DFT results

## Li₄RaSb₂ [R3̄m]
DFT (r2SCAN) results
remark: without LO-TO splitting
maximum zone-center phonon frequency (no LO-TO splitting): 357 cm-1

## Bi₃In₅P₂ [I4̄m2]
MACE-MPA-0 (machine-learned potential) results
remark: without LO-TO splitting
maximum zone-center phonon frequency (no LO-TO splitting): 253 cm-1

## CsRb₃Se₂ [P4̄m2]
vdW-DF results
electron band mass: 0.32 m0

## delta-titanium nitride, -1.2% biaxial strain parallel to (111)
DFT (r2SCAN) results
(ρλ)_ab: 5.880 10⁻¹⁶ Ω m²
(ρλ)_c: 6.066 10⁻¹⁶ Ω m²
energy relative to the unstrained structure: 5.052 meV/atom
mean in-plane normal stress in the tension-positive convention: -7.421 GPa

## AgAsCaSr [F4̄3m]
PET-OMAD-S (machine-learned potential) results
lowest optical phonon frequency at Γ (imaginary shown as negative): 76.62 cm-1

## AlSnZr₆ [P6̄m2]
DFT (LDA) results
remark: doubtful: it includes the strain energy of another functional's geometry
formation energy per atom: -0.37 eV per atom

## Sn2CGe [P-4m2]
DFT (LDA) results
formation energy per atom: 0.65 eV per atom

## HfAg2 [P6/mmm]
HISS results
calculated bandgap: 0.00 eV

## FeSi-type GeRu, -3% [001] uniaxial strain, lateral dimensions fixed
SOGGA results
energy relative to the unstrained structure: 13.36 meV/atom
stress along the uniaxial loading direction (positive for tension): -10.56 GPa

## Mg₃O₄Zn [Pm3̄m], P = 15 GPa
DFT (LDA) results
average volume per atom: 8.6 Å3/atom

## Al₃CuLa₃Si₂ [P6̄2m]
LAK results
average volume per atom: 22.7 Å3/atom

## Ba₃O₇Sn₂ [Cmmm]
DFT-PBEsol results
formation energy per atom: -2.31 eV per atom

## Mn4S3Te [Cm], on the lattice of Cd4S3Te
HSE12s results
total magnetic moment per atom: 2.50 μ_B/atom

## Cs₂K₂Te₄Ti [C222]
DFT-PBEsol results
remark: doubtful
electron band mass: 5.01 m0

## MgY2Cd [P4mm]
DFT (r2SCAN) results
ρph(300 K) in the ab plane: 34.79 μΩ cm
300 K lattice-scattering resistivity along c: 62.43 μΩ cm
total EPC strength λ: 0.592
electron mean free path at room temperature: 3.978 nm

## NaSrSeCl [R3m]
DFT (LDA) results
electron band mass: 0.31 m0

## Cu₅La [F4̄3m]
DFT (r2SCAN) results
total EPC strength λ: 0.338
electron mean free path at room temperature: 6.795 nm

## CsAlO₂ (cesium aluminate) [I4₁/amd]
MACE-MPA-0 (machine-learned potential) results
formation energy per atom: -2.65 eV per atom

## FeMnNi₅Pt [P4/mmm]
DFT-PBEsol results
compression modulus: 218 GPa

## HfInTi [P4/nmm]
HISS results
lowest optical phonon frequency at Γ (imaginary shown as negative): -78.56 cm-1

## F₂HTl [R3̄m]
DFT-PBEsol results
electron band mass: 0.59 m0

## HfMgPtZn [F4̄3m], -0.75% biaxial strain parallel to (001)
DFT (LDA) results
calculated bandgap: 0.00 eV

## Ca2Fe4B4ON [Cmmm]
PET-OMat-S (machine-learned potential) results
compression modulus: 81 GPa

## Ti₄W [I4/m]
EAM (force field) results
isotropic shear modulus μ (Hill approximation): 52.21 GPa
Young's modulus (Voigt–Reuss–Hill average): 140.1 GPa
elastic modulus C11: 220.5 GPa
elastic modulus C12: 84.40 GPa
elastic modulus C13: 129.4 GPa
elastic modulus C33: 206.1 GPa